Simulation summary

H interstitial in amorphous In-Ga-Zn-O (In:Ga:Zn = 2:2:1), 168-atom sample no. 6, Fermi level at the conduction band minimum, against ½H2 by HSE (remark: a learned potential made the glass; not checked against measurements; includes a lasting rearrangement of the glass) -> minimum formation energy across sites in the -1 charge state (O–H configuration with two electrons trapped nearby) -0.06 eV
a-In-W-O (In:W = 14:1) containing an H_i defect, 156-atom sample no. 2, Fermi level at the conduction band minimum, against ½H2 by r²SCAN (remark: a learned potential made the glass; not checked against measurements) -> E_f at the most stable site (q = +1) -1.23 eV, E_form at the most stable site (q = -1, hydride only for q = -1) 0.76 eV
a-In-Si-O (In:Si = 14:1) containing an H_i defect, 152-atom sample no. 3, Fermi level at the conduction band minimum, against ½H2 by HSE (remark: a learned potential made the glass; not checked against measurements; the trap may ionise in a larger cell; includes a lasting rearrangement of the glass) -> minimum formation energy across sites in the -1 charge state (O–H configuration with two electrons trapped nearby) 0.24 eV
H interstitial in amorphous In-Ga-Mg-O (In:Ga:Mg = 1:1:1), 154-atom sample no. 6, Fermi level at the conduction band minimum, against ½H2 by DD-PBE0 (remark: a learned potential made the glass; not checked against measurements; includes a lasting rearrangement of the glass) -> minimum formation energy across sites in the -1 charge state (O–H configuration with two electrons trapped nearby) -1.27 eV
a-In-Hf-O (In:Hf = 5:1) containing an H_i defect, 155-atom sample no. 5, Fermi level at the conduction band minimum, against ½H2 by r²SCAN (remark: a learned potential made the glass; not checked against measurements) -> E_f at the most stable site (q = +1) -1.03 eV, E_form at the most stable site (q = -1, hydride only for q = -1) 0.88 eV, minimum formation energy across sites in the -1 charge state (O–H configuration with two electrons trapped nearby) 0.47 eV
H interstitial in amorphous In-Sn-Zn-O (In:Sn:Zn = 1:1:1), 150-atom sample no. 5, Fermi level at the conduction band minimum, against ½H2 by HSE (remark: a learned potential made the glass; not checked against measurements) -> E_f at the most stable site (q = +1) -1.50 eV, E_form at the most stable site (q = -1, hydride only for q = -1) 0.59 eV
interstitial hydrogen in low-density amorphous InGaZnO4 (4.75 g/cm³), 168-atom sample no. 3, Fermi level at the conduction band minimum, against ½H2 by HSE (remark: a learned potential made the glass; not checked against measurements) -> minimum formation energy across sites in the -1 charge state (O–H configuration with two electrons trapped nearby) -0.27 eV
oxygen vacancy in amorphous indium–zinc oxide (In:Zn atomic ratio 1:5), 150-atom sample no. 6, Fermi level at the conduction band minimum, against ½O2 by HISS (remark: a learned potential made the glass; not checked against measurements) -> E_f at the most stable site (q = +2) 2.87 eV
interstitial H in amorphous SnO2, mean over samples, Fermi level at the conduction band minimum, against ½H2 by DD-PBE0 (remark: a learned potential made the glass; not checked against measurements) -> E_f at the most stable site (q = +1) -1.54 eV, E_form at the most stable site (q = -1, hydride only for q = -1) 0.35 eV
a-In-Mg-O (In:Mg = 5:1) containing an H_i defect, 145-atom sample no. 4, Fermi level at the conduction band minimum, against ½H2 by r²SCAN (remark: a learned potential made the glass; not checked against measurements) -> E_f at the most stable site (q = +1) -1.19 eV, E_form at the most stable site (q = -1, hydride only for q = -1) 1.34 eV, minimum formation energy across sites in the -1 charge state (O–H configuration with two electrons trapped nearby) 0.59 eV
a-In-Ge-O (In:Ge = 5:1) containing an H_i defect, 155-atom sample no. 2, Fermi level at the conduction band minimum, against ½H2 by HSE06 (relaxed in HSE06) (remark: a learned potential made the glass; not checked against measurements; corrected for the glass's own relaxation) -> E_f at the most stable site (q = +1) -1.84 eV
interstitial H in amorphous In-W-Zn oxide (In:W:Zn = 3:1:2), 155-atom sample no. 2, Fermi level at the conduction band minimum, against ½H2 by HSE06 (relaxed in HSE06) (remark: a learned potential made the glass; not checked against measurements; includes a lasting rearrangement of the glass) -> minimum formation energy across sites in the -1 charge state (O–H configuration with two electrons trapped nearby) -0.98 eV